compound	symmetry	system	theory	result
NbMoAs2	Imm2	-	PET-OMat-S (machine-learned potential)	wavenumber of the lowest-lying optical phonon at the Brillouin zone centre (negative if imaginary) 133.7 cm^-1
Cs2BiOF5	I4mm	on the lattice of Cs2VOF5	r²SCAN+D3(BJ)-ATM	wavenumber of the lowest-lying optical phonon at the Brillouin zone centre (negative if imaginary) 71.93 cm^-1; direction-averaged optical dielectric constant 2.416; direction-averaged n(0) 1.554; birefringence Δn (n_e − n_o) 0.034
Mg₂Si₂PSb₃	C2, #5	-	MACE-MPA-0 (machine-learned potential)	wavenumber of the lowest-lying optical phonon at the Brillouin zone centre (negative if imaginary) 61.35 cm^-1
CaMgAu₂Sn	I4̄m2, #119	in the SrMgAu₂Sn lattice	DFT (PBEsol)	wavenumber of the lowest-lying optical phonon at the Brillouin zone centre (negative if imaginary) 46.11 cm^-1
Ba₃La	Cmmm, #65	-	HSE06 hybrid DFT	wavenumber of the lowest-lying optical phonon at the Brillouin zone centre (negative if imaginary) 17.26 cm^-1
hexagonal ZnTiO₃	-	+2.25% uniaxial deformation along [0001]	r²SCAN+D3(BJ)-ATM	wavenumber of the lowest-lying optical phonon at the Brillouin zone centre (negative if imaginary) 133.9 cm^-1; direction-averaged optical dielectric constant 5.282; direction-averaged n(0) 2.298; birefringence Δn (n_e − n_o) -0.204
In₆N₅As	P31m, #157	-	PET-OMat-S (machine-learned potential)	wavenumber of the lowest-lying optical phonon at the Brillouin zone centre (negative if imaginary) 69.60 cm^-1
BaRh₂As	R3̄m, #166	-	DFT (PBEsol)	wavenumber of the lowest-lying optical phonon at the Brillouin zone centre (negative if imaginary) 56.74 cm^-1; ρ_ab (phonon-limited, 300 K) 23.90 uOhm cm; ρ_ph(300 K) along c 76.50 uOhm cm; λ_ep 0.354; electronic MFP λ_e (T = 300 K) 6.543 nm